RPBE predicts that the (010) surface of Nb2SnB3 (Cmmm, no. 65) (slab: large) has an energy of hydrogen adsorption with the revised Perdew–Burke–Ernzerhof (RPBE) functional of 0.31 eV.
RPBE gives the (100) surface of forsterite (Mg2SiO4) (Pnma, no. 62) an energy of hydrogen adsorption with the revised Perdew–Burke–Ernzerhof (RPBE) functional of 1.59 eV.
RPBE predicts that the (110) surface of L21 Ni2CuSn has an energy of hydrogen adsorption with the revised Perdew–Burke–Ernzerhof (RPBE) functional of -0.36 eV.
RPBE predicts that the (111) surface of TiCuGe (P4/nmm, no. 129) (slab: large) has an energy of hydrogen adsorption with the revised Perdew–Burke–Ernzerhof (RPBE) functional of -0.50 eV, an energy of nitrogen adsorption with the revised Perdew–Burke–Ernzerhof (RPBE) functional of -0.45 eV and a difference in energy of adsorption (H minus N) at the GGA-RPBE level of -0.05 eV.
RPBE gives Pd5Cu4Be9 (P4/mmm) an energy of hydrogen adsorption with the revised Perdew–Burke–Ernzerhof (RPBE) functional of -0.32 eV.
RPBE gives the (001) surface of MoCoNi2 (Pmmn, no. 59) (slab: large) an energy of hydrogen adsorption with the revised Perdew–Burke–Ernzerhof (RPBE) functional of -0.45 eV, an energy of nitrogen adsorption with the revised Perdew–Burke–Ernzerhof (RPBE) functional of -0.56 eV and a difference in energy of adsorption (H minus N) at the GGA-RPBE level of 0.12 eV.
RPBE predicts that the (010) surface of Rh5In4Al (Cmmm, no. 65) has an energy of hydrogen adsorption with the revised Perdew–Burke–Ernzerhof (RPBE) functional of -0.21 eV.
RPBE gives the (131) surface of Ir3Si (Cmcm, no. 63) an energy of hydrogen adsorption with the revised Perdew–Burke–Ernzerhof (RPBE) functional of -0.79 eV, a DFT-RPBE OH adsorption energy of -0.53 eV and an E_ads(H) − E_ads(OH) (RPBE) of -0.26 eV.